AlGaAs (Al content 81.25%)/Ge interface, (110) orientation, at the in-plane lattice constant of Ge / HSE06 with spin–orbit coupling / hole barrier from Al0.8125Ga0.1875As into Ge -1.131 eV / calculated bandgap of Al0.8125Ga0.1875As 1.959 eV / calculated bandgap of Ge 0.716 eV
tetragonal ZnSnP2(110) on cubic Ge(110) / r2SCAN+rVV10 with HSE06 band edges (remark: not checked against measurements) / hole barrier from ZnSnP2 into Ge -0.90 eV / electron barrier from Ge into ZnSnP2 0.15 eV
SiO2(101) [P41212] covered by cubic Ir(111) / r2SCAN+rVV10 / shortest distance across the interface 2.09 Å / dipole potential step across the interface -2.10 eV
monolayer GaS stacked on monolayer SnSe2 / r2SCAN+rVV10 with HSE06 band edges / electron barrier from SnSe2 into GaS 1.522 eV